Calculated properties

1. near-interface Sn_Ga in a-SiO2/a-InGaZnO4 (model 2), within a-InGaZnO4, 4.8 Å beyond interface 1, first shell of 5 O: hybrid DFT (HSE06) (remark: one site in one model) total spin moment in charge state +1 0.00 μ_B, nearest-neighbor distance of the Sn atom, to O, charge state +1 1.962 Å, net atomic charge on the Sn atom from IAO population analysis, charge state +1 1.76 e
2. O vacancy near the interface in ZrO2/SiO2/Si(001), depth 1.8 Å into a-ZrO2 from the second SiO2–ZrO2 interface (interface 3), bonded to 3 Zr: hybrid DFT (HSE06) (remark: one site in one model) total spin moment in charge state +2 0.00 μ_B, shortest Zr–Zr internuclear distance across the vacancy with defect charge q = +2 3.51 Å
3. an N vacancy with added 2 F near the interface of SiO2 on GaN(1-100), 0.5 Å into the GaN from interface 1: hybrid DFT (HSE06) (remark: one site in one model) total spin moment in charge state 0 1 μ_B, largest Hirshfeld atomic magnetic moment, on Ga, in charge state 0 0.35 μ_B
4. Zn substitutional at the Hf site of freestanding single-layer 1T-HfS2: hybrid DFT (HSE06) (remark: such sites, shapes and spins missed their lab check) M_tot (spin only, q = 0) 0.0 μ_B, shortest Zn–S bond length, charge state 0 2.26 Å, Q_B(Zn) at q = 0 0.95 e, M_tot (spin only, q = -1) 1 μ_B, shortest Zn–S bond length, charge state -1 2.37 Å, Q_B(Zn) at q = -1 1.02 e